crystal, space group, theory, electronic density of states near the Fermi level (within about 0.2 eV) [states/eV per atom], average v_F [10⁵ m/s]
BaCuZnIn, "R3m, No. 160", TM, 0.628, 4.375